Calculated properties

At the LDA level, Hf2PbPt in No. 123 (remark: doubtful: it includes the strain energy of another functional's geometry) shows an energy of mixing from Hf3Pb and Pt3Pb in the Pm-3m structure of -323.9 meV/atom.
According to rSCAN, HfPb2Pt5 in No. 139 (remark: doubtful: it includes the strain energy of another functional's geometry) has an energy of mixing from Hf3Pb and Pt3Pb in the Pm-3m structure of -193.5 meV/atom.